Simulation summary

NiAs-type AlP in P63/mmc, Hg at the Al position, 1 in every 18 substituted; PBEsol; DOS within ~0.4 eV of EF: 0.246 states/eV per atom